{"formula": "V_O+NH near the interface of amorphous Al2O3 on amorphous InGaZnO4", "case": "5.1 Å deep in a-Al2O3, measured from interface 1", "xc": "r2SCAN", "remark": "one site in one model; a nearby site is lower; a lower state of another sort isn't counted; a lower structure may be missing; not checked against measurements", "passivation reaction energy (exothermic negative), chemical potentials from N2 and H2 molecules, Fermi level at midgap of amorphous InGaZnO4 [eV]": 0.05, "ΔE for passivation by NH3 with H2 released, negative if exothermic, EF at mid-gap of a-InGaZnO4 [eV]": 1.03}
{"formula": "a Si dangling bond (backed by two N and one O) with added NH2 near the interface of Si4O5N2 on Si(001)", "case": "1.9 Å into the amorphous Si4O5N2 from interface 1", "xc": "HISS", "remark": "one site in one model; the site was built around H, so may be tight; a lower structure may be missing; not checked against measurements", "passivation reaction energy (negative if exothermic) exchanging atoms with N2 molecules and H2 molecules (Fermi level at mid-gap of Si) [eV]": -2.79, "ΔE_pass (from NH3, 1/2 H2 released, EF at Si midgap, negative if exothermic) [eV]": -1.56}
{"formula": "an O vacancy with added NH near the interface of amorphous HfO2 on amorphous In2O3", "case": "0.6 Å into the amorphous In2O3 from interface 1", "xc": "HISS", "remark": "one site in one model; a lower structure may be missing; the passivant doesn't stay bonded at the defect; includes a wider rearrangement of the stack; not checked against measurements", "passivation reaction energy (exothermic negative), chemical potentials from N2 and H2 molecules, Fermi level at midgap of amorphous In2O3 [eV]": -0.70, "ΔE for passivation by NH3 with H2 released, negative if exothermic, EF at mid-gap of a-In2O3 [eV]": 0.53}
{"formula": "C dangling bond (backed by three Si) with added NH2 near the interface of SiO2 on the polar faces of 4H-SiC", "case": "0.9 Å inside 4H-SiC from interface 2, SiO2/4H-SiC on the (000-1) C face", "xc": "HSE06", "remark": "one site in one model; the site was built around H, so may be tight; a lower structure may be missing; not checked against measurements", "passivation reaction energy (negative if exothermic) exchanging atoms with N2 molecules and H2 molecules (Fermi level at mid-gap of 4H-SiC) [eV]": -1.32, "passivation reaction energy (negative if exothermic) from NH3, releasing 1/2 H2 (Fermi level at mid-gap of 4H-SiC) [eV]": -0.21}